DFT results

According to r2SCAN meta-GGA, NbW2B3 (space group Cmcm) has a shear modulus of 211 GPa and a Young's modulus of 521 GPa.

According to HSE06 hybrid DFT, CdIn3GeN5 (space group P21, monoclinic) has a computed band gap of 1.19 eV.

At the r2SCAN meta-GGA level, WMn4Pb4 (space group C2/m, monoclinic) shows an energy of formation of 0.27 eV per atom.

At the r2SCAN meta-GGA level, Hf2ZrOs3Ir3Al3 (space group P3m1, trigonal) shows a net moment of 0.00 μB per atom.

At the r2SCAN meta-GGA level, Ba2AuAs (space group Fm-3m, cubic) (remark: with spin-orbit coupling) shows an energy above competing phases of 36 meV/atom.

According to r2SCAN meta-GGA, RbCu2PaS4 (space group Cmcm, orthorhombic) has a computed band gap of 0.89 eV.

According to r2SCAN meta-GGA, CsCa3O (space group P4/nmm, tetragonal) has a net moment of 0.00 μB per atom.

At the r2SCAN meta-GGA level, Sc39N34 (space group P-3m1, trigonal) shows a computed band gap of 0.00 eV.